Calculated properties

- Ni5Sc4Ti in #65: r2SCAN meta-GGA cell volume per atom 15.2 A^3/atom
- MgMnO6Ti2(10-17) surface in #146: r2SCAN meta-GGA specific surface energy 1.11 J/m^2
- HfTaV4 in F-43m: r2SCAN meta-GGA (remark: the magnetic order is undecided) magnetization M 0.32 μ_B/atom
- Nb2O8TiZn in #3: r²SCAN+rVV10 modulus of rigidity 69 GPa, E-modulus 185 GPa
- Co6O25Sr12Zn2 in #12: PET-OMat corrected by r²SCAN+U difference between the highest and lowest linear thermal expansion coefficients along the crystallographic axes over 300–1200 K, from molecular dynamics with a DFT-corrected machine-learning potential 4.2 ppm/°C, magnitude of the mean linear thermal expansion coefficient from 300 to 1200 K 20.2 ppm/°C
- CdIn2Sc in #123: r²SCAN+rVV10 cell volume per atom 21.6 A^3/atom
- NiAsO3 in P-31m: HSE06 hybrid DFT calculated Eg (direct) 4.07 eV, D_calc 4.81 g/cm^3, formation energy with respect to competing phases 78 meV atom⁻¹
- Ca4Al6O12Te in I-43m: HSE06 hybrid DFT calculated Eg (direct) 4.19 eV, calculated band-gap energy (incl. SOC) 3.98 eV
- Ba2I2O in #72: r2SCAN meta-GGA cell volume per atom 36.5 A^3/atom
- Li2RhO3 (lithium rhodate(IV)) in #12, u: 2.2, j: 0.19, bands: r2scan, kelvin: 600: r²SCAN+DMFT on the frontier bands at 600 K with U = 2.2 eV and J = 0.19 eV z component of the instantaneous local moment in frontier-band DMFT 1 μ_B
- La3Mn4Sn4 in #71: PBEsol+DMFT at 600 K with a fixed double counting proportion of states on the magnetic ions at the poorer edge of the DMFT band gap, defined as 0 if the gap is absent or set by a broad band 0.00 %, average long-lived magnetic moment of the Mn atoms from DMFT 3.74 μ_B
- LaPdAl3 in I4mm, (110) surface: r2SCAN meta-GGA specific surface energy 1.35 J/m^2
- BiGa8Sb7 in #216: HSE06 with spin-orbit coupling calculated Eg 0.21 eV
- BLiSi(110) surface in #216: r2SCAN meta-GGA specific surface energy 1.75 J/m^2
- CaZn in Cmcm: r2SCAN meta-GGA D_calc 3.35 g/cm^3, formation energy with respect to competing phases -4 meV atom⁻¹, cohesive energy (E_coh) 2.03 eV/atom, density of states at the Fermi level 0.75 per eV per atom; vs observed: density = 3.23 g/cm³ (CrB type, X-ray density, X-ray diffraction)
- AgGd2Tl in #225: r2SCAN meta-GGA magnetization M 0.00 μ_B/atom